Calculated properties

We ran CCSD(T)//PBE0-D3(BJ) on the gas-phase reaction SiCl3(OAc) → SiCl3 + OAc (remark: not checked against measurements; the program warned about an electronic state) and found that its bond strength as the dissociation enthalpy at T = 298 K is 491.9 kJ mol⁻¹.